According to LDA, Ba2Sr2Sb2O in I4/mmm, No. 139 has a computed E_g (direct) of 0.497 eV.
At the PBEsol level, AuBiO2 in C2/m, No. 12 shows an electron band mass of 0.27 m_e.
At the PET-OMat-S (machine-learned potential) level, WCoNi2Al4 in P4/mmm, No. 123 (remark: doubtful: it relaxed to a cell whose proportions differ from the given one's by over 8%) shows a lowest zone-center optical phonon frequency (negative if imaginary) of 63.37 cm^-1.
According to HSE06+D3, C8H6Br4 in P-1, No. 2 (pressure: 8 GPa) has a computed E_g (direct) of 3.885 eV.
At the HLE17 level, ordered Sn0.5Si0.125Ge0.375 in R3m, No. 160 shows a computed E_g of 0.00 eV.
At the PBEsol level, Hf6Al2O in P-3m1 shows a volume of 18.0 Å3/atom.
At the PBEsol+DMFT level, Sc2Co3Ir3B4 in P6/mmm, No. 191 shows a largest paramagnetic-state d-shell local moment at long times of 0.272 μ_B, a largest equal-time local magnetic moment of any d shell of 1.427 μ_B and an effective mass enhancement of 1.314.
According to M06-HF, Ag2InGaO4 in P-31m has a strong-absorption onset (α = 10 μm⁻¹) of 11.71 eV, a reflectance at 589 nm of 6.647 %, a RI at 589 nm of 1.695, a k at 589 nm of 0.000, a RI at 193 nm of 1.789 and a k at 193 nm of 0.000.
According to HSE06, Fe3Pt12Al in P4/mmm, No. 123 (+2.25% equibiaxial strain in (001)) has a DOS within ~0.4 eV of E_F of 0.414 states/eV per atom, a spin polarization around the Fermi energy of -9.72 % and a maximum local spin moment of 3.903 μ_B.
According to PBEsol, MnFeCo4Ga2 in P4/mmm, No. 123 has a compression modulus of 219 GPa.
At the rev-vdW-DF2 level, PN2Cl5 in P1, No. 1 (pressure: 1.5 GPa) (remark: doubtful) shows an electron band mass of 3.44 m_e.
At the HISS level, CoIn6 in P4/mmm, No. 123 (-2% [100] uniaxial strain) shows a volume of 22.5 Å3/atom.
According to PBEsol, Ni3AgCu2Al2 in R3m, No. 160 (in the unit cell of Ni3AgCu2Sn2) has a DOS within ~0.2 eV of E_F of 0.607 states/eV per atom.
At the HSE06 level, ordered Mg0.75Hg0.25Se in Pmm2, No. 25 (remark: doubtful) shows an orientationally averaged effective hole mass (harmonic average) of 0.689 m_e.
At the PBEsol level, Cr2FeGa in F-43m, No. 216 (remark: doubtful) shows a net magnetic moment μ of 0.24 μ_B/atom.
At the DD-r2SCANH level, K5H4Br in R-3m, No. 166 shows a strong-absorption onset (α = 10 μm⁻¹) of 6.346 eV, a reflectance at 589 nm of 4.373 %, a RI at 589 nm of 1.529, a k at 589 nm of 0.000, a RI at 193 nm of 2.132 and a k at 193 nm of 0.252.